Computed values

| formula | space group | system | method | remark | result | measured |
|---|---|---|---|---|---|---|
| ordered Sn1.5Ge2.5C | Imm2, orthorhombic | - | revTPSS | doubtful: the k-mesh, or the interpolation on it, may be too coarse | near-Fermi-level density of states (DOS, window half-width ≈ 0.2 eV) 0.162 states/eV per atom | - |
| ordered Cd0.5Zn0.5Te | P3m1, trigonal | -0.75% (0001) biaxial strain | CHGNet 0.3.0 (machine-learned potential) | - | energy relative to the unstrained structure 0.346 meV per atom; ⟨σ_∥⟩ (tension positive) -0.226 GPa | - |
| MnTe | P6_3/mmc, hexagonal | - | DFT (PBEsol) | - | maximum site-projected spin moment 3.884 μB | MnTe (NiAs type, P63/mmc): ordered moment 5 μB (for Mn) |
| NbAs2 | C2/m, monoclinic | sheared by +4.5% between the [010] and [100] axes | vdW-DF-C09 | - | near-Fermi-level density of states (DOS, window half-width ≈ 0.2 eV) 0.093 states/eV per atom | - |